Computed values

crystal; symmetry; observed; functional; ΔEf [eV/atom]
lanthanum osmium silicide LaOs3Si2; P6/mmm, hexagonal; -; r2SCAN; -0.40
RbCr2BrCl4; P4/mmm; -; PBE; -1.19
H6La5Mn4Si4; I4/mmm, tetragonal; -; r2SCAN; -0.71
monoclinic KO8W2Y; -; -; r2SCAN; -2.78
zinc-blende CoO; F-43m; CoO (cubic, Fm-3m): formation enthalpy = -237.9 kJ/mol (298.15 K); PBE; -0.72
strontium thorium zinc germanide SrThZn4Ge4; P4/mmm, tetragonal; -; r²SCAN+rVV10; -0.40
intermetallic Co2NiPt; P42/mmc, tetragonal; -; r2SCAN; -0.10
BeCdP4Si2; I-42m, tetragonal; -; PBE; -0.24
V4Zn5; I4/mmm; -; r2SCAN; -0.08
H4N2V5; I4/mmm, tetragonal; -; PBE; -0.53
rubidium gold bromide RbAuBr3; I4/mmm, tetragonal; -; r2SCAN; -0.99
Rh2GaPb; P63/mmc; -; r2SCAN; -0.34
FMg4MnN4; I-4, tetragonal; -; r²SCAN+rVV10; -1.20
platinum oxide PtO2; I41/amd, tetragonal; PtO2 (phase not stated): formation enthalpy = -133.98 kJ/mol (298 K); HSE06+D3; -0.11
KZn4As3; P4/mmm; -; r²SCAN+rVV10; -0.37
Na5Ti3O8; F222; -; r²SCAN+U; -2.64